LAK on r2SCAN geometries gives an O atom (bonded to 3 Ga; 3.54 Å from the defect) at interstitial H (charge -1; as a hydroxyl; nearest metals Zn at 2.4 Å, Ga at 2.5 Å, Zn at 2.6 Å, Ga at 2.6 Å and In at 3.1 Å) in amorphous indium gallium zinc oxide with an atomic ratio of In:Ga:Zn = 1:4:1 (remark: such values missed their lab check; a learned potential made the glass; metals trap two of the electrons, and in HSE06 such forms are almost never as stable as charge +1; includes a lasting rearrangement of the glass) a quadrupole coupling C_Q of ¹⁷O of 5.73 MHz.